Computed values

Formula & Case & Theory & Remark & Stable charge state for E$_F$ from E$_V$ to E$_C$ in ZnO [e] \\
\hline
an O vacancy with added H near the interface of amorphous Al2O3 on ZnO(11-20) & 0.5 Å into the amorphous Al2O3 from interface 1 & HSE06 & one site in one model; shallow levels aren't counted; the passivant doesn't stay bonded at the defect; its depth differs with its charge & 3 \\